DD-PBE0 gives C10H4F2O2S [Pnma] (external pressure of 1.5 GPa) a calculated smallest direct gap of 5.992 eV.
HSE06 predicts that K2MgI4 [Cmmm] has a calculated smallest direct gap of 4.191 eV.
r2SCAN50 gives Hg2SeTe [P3m1] (using the Cd2SeTe cell parameters) a calculated bandgap energy of 1.59 eV.
PET-OMat-S (machine-learned potential) predicts that Ti2TaVN2 [P4mm] has a Hill shear modulus of 90.77 GPa, an isotropic Young's modulus in the Voigt–Reuss–Hill (VRH) scheme of 237.6 GPa, a c11 of 309.6 GPa, a c12 of 160.3 GPa, a c13 of 142.1 GPa and a c33 of 353.8 GPa.
revTPSS predicts that Sr3HfGeO7 [I4mm] (remark: doubtful) has a harmonic mean of the directional hole effective masses of 1.469 m0.
GGA-PBEsol predicts that Fe3RhSi4 [R3] has a K0 of 224 GPa.
r2SCAN+D3(BJ) gives vanadium(IV) oxide [Fmm2] a density of 4.428 g/cm^3, a mean NN distance of 1.930 angstrom, a length of lattice vector a of 2.721 angstrom, a lattice constant b of 9.724 angstrom, a lattice parameter c of 4.701 angstrom and an average of the 6 shortest interatomic distances from the V site of 1.931 angstrom. Experimentally, VO2 (P21/c) has a density of 4.65 g/cm³.
r²SCAN gives FeSi-type ZrSb an electronic density of states near the Fermi level (within about 0.2 eV) of 0.394 states/eV per atom, a Hill shear modulus of 62.01 GPa, an isotropic Young's modulus in the Voigt–Reuss–Hill (VRH) scheme of 156.7 GPa, a c11 of 218.2 GPa, a c12 of 56.24 GPa and a c44 of 51.82 GPa.
LDA gives Cr3Si-type trimolybdenum silicide (-3% uniaxial deformation along [001]) (remark: doubtful) an electronic density of states near the Fermi level (within about 0.2 eV) of 0.493 states/eV per atom.
GGA-PBEsol predicts that Li2SnSTe2 [P3m1] has a density of 5.097 g/cm^3, a mean NN distance of 2.787 angstrom, a length of lattice vector a of 3.871 angstrom, a lattice parameter c of 10.54 angstrom and an average of the 6 shortest interatomic distances from the Li site of 2.850 angstrom.
GGA-PBEsol predicts that Hf2MoPb [P4/mmm] has a K0 of 128 GPa.
PET-OMat-S (machine-learned potential) predicts that TiSi4C5 [R3m] (-1% uniaxial deformation along [1-100]) has a mean atomic volume of 11.0 Å³/atom.